Calculations on Pt3Cd3Ga2 (Pmm2) (at 8 GPa) with RPBE yield a density of states within about 0.2 eV of the Fermi energy of 0.329 states/eV per atom.

With LDA, we obtain for D023 hafnium trialuminide a density of states within about 0.2 eV of the Fermi energy of 0.281 states/eV per atom.

Calculations on Pt3PdZn4 (Pmm2) (+2.25% biaxial strain in the (001) plane, other dimensions held) with PBEsol yield a density of states within about 0.2 eV of the Fermi energy of 0.243 states/eV per atom, an E(ε) − E(0) of 16.08 meV per atom and an average in-plane stress (tensile positive) of 7.817 GPa.

With r²SCAN, we obtain for C54 titanium disilicide a density of states within about 0.2 eV of the Fermi energy of 0.346 states/eV per atom and a temperature of fusion (T_fus) of 1780 K. In the lab, it shows a melting point of 1540 °C (approximate).

Calculations on RuCu (#123) with revPBE yield a density of states within about 0.2 eV of the Fermi energy of 1.469 states/eV per atom and a ⟨vF⟩ of 3.531 10⁵ m/s.

With LDA, we obtain for Ga2CuIn (#123) a density of states within about 0.2 eV of the Fermi energy of 0.403 states/eV per atom and a ⟨vF⟩ of 12.19 10⁵ m/s.

With SCAN, we obtain for Ru6Ge2Si (#174) a density of states within about 0.2 eV of the Fermi energy of 0.656 states/eV per atom.

With PBE, we obtain for NiFe (#129) a density of states within about 0.2 eV of the Fermi energy of 0.891 states/eV per atom, a ⟨vF⟩ of 3.074 10⁵ m/s, a spin polarization near the Fermi level of -54.43 % and a largest atomic spin magnetic moment of 2.631 μB. When Fe0.5Ni0.5 (alloy, Fm-3m) is measured, the ordered moment is 2.54 μB (single crystal, for Fe, 300 K, disordered, neutron scattering).

With PBEsol, we obtain for PdNi3Ge4 (Pm) (-2% uniaxial strain along [100]) a density of states within about 0.2 eV of the Fermi energy of 0.325 states/eV per atom, an E(ε) − E(0) of 2.855 meV per atom and a uniaxial stress (tension positive) of -2.981 GPa.

Calculations on TaW4 (#12) ((001) biaxial strain, ε∥ = +2.4%, ε⊥ = 0) with PBEsol yield a density of states within about 0.2 eV of the Fermi energy of 0.388 states/eV per atom, an E(ε) − E(0) of 36.80 meV per atom and an average in-plane stress (tensile positive) of 14.58 GPa.

With vdW-DF-cx, we obtain for Ta2VMn (P2/m) (-2% biaxial strain in the (001) plane) a density of states within about 0.2 eV of the Fermi energy of 0.949 states/eV per atom, a ⟨vF⟩ of 3.792 10⁵ m/s and an average in-plane stress (tensile positive) of -5.664 GPa.

Calculations on PtPd2NiGe4 (#6) with PBE yield a density of states within about 0.2 eV of the Fermi energy of 0.335 states/eV per atom.

With PBE, we obtain for LaPdAl3 (#107) a density of states within about 0.2 eV of the Fermi energy of 0.500 states/eV per atom, a VRH shear modulus G of 41.72 GPa, a Young's modulus E in the Hill approximation of 107.6 GPa, an elastic stiffness constant C11 of 136.2 GPa, an elastic stiffness constant C12 of 45.44 GPa and an elastic stiffness constant C13 of 67.59 GPa.

Calculations on Ga4N3Bi (#115) with rev-vdW-DF2 yield a density of states within about 0.2 eV of the Fermi energy of 0.270 states/eV per atom.

With r²SCAN, we obtain for Hf3TiC4 (#65) a density of states within about 0.2 eV of the Fermi energy of 0.122 states/eV per atom.

Calculations on Ag3Cu2In (#187) with PW91 (remark: doubtful) yield a density of states within about 0.2 eV of the Fermi energy of 0.243 states/eV per atom.